We ran r2SCAN, for the best-conducting or the mean polarisation on TcV (space group Pm-3m) (remark: above a zero of ε1 at 0.55 eV that is too damped to count) and found that its lowest plasmon energy (best-conducting or mean polarization) is 11.05 eV.

When Sn7Ti3O20 (space group Cmmm) is calculated with r2SCAN, the phonon thermal conductivity κ_ph in the direction where it is highest, from the Boltzmann equation with r2SCAN at 300 K is 18.60 W/(m K).

When MgZr3N4 (space group I4/mmm) is calculated with r2SCAN, the atomic volume is 11.7 Å^3/atom.

We ran r2SCAN+rVV10 on Ta4GeTe (space group P4/nmm) and found that its atomic volume is 19.7 Å^3/atom.

When La3Tm (space group Pm-3m) is calculated with r2SCAN, Reuss's bound at 300 K, the r2SCAN Reuss-averaged bulk modulus at 300 K is 27.7 GPa.

We ran HSE06 on Pt3CaO6 (space group Immm) and found that its calculated band gap E_g is 1.14 eV.

We ran r2SCAN+rVV10 on K3NaMg2Si2O8 (space group P-4) and found that its ρ_calc is 2.81 g/cm³, its energy above the convex hull of competing phases is 18 meV per atom and its E_coh is 5.19 eV atom⁻¹.

We ran HSE06 on Ta2Sn2O9 (space group P2/m) (temperature: 300, grain: 20) and found that its maximum directional lattice thermal conductivity κ_lat at T = 300 K (BTE with HSE06 force constants) is 14.79 W/(m K), its average isotopically pure lattice thermal conductivity at 300 K (BTE, HSE06) is 10.89 W/(m K), its four-phonon scattering fraction for heat-carrying phonons at 300 K (BTE, HSE06) is 9.0 %, its MFP below which phonons contribute 50% of κ_lat at 300 K (HSE06, BTE) is 23.5 nm, its κ_L along a at 300 K (HSE06, BTE) is 14.78 W/(m K) and its lattice thermal conductivity along the b axis at 300 K from the Boltzmann transport equation with HSE06 is 12.64 W/(m K).